Formula	Space group	Method	Enthalpy of formation [eV atom⁻¹]
Pd₉P	P6̄2m	DFT-r2SCAN	-0.18
W₉ZnC₈	P6̄m2	DFT-r2SCAN	-0.12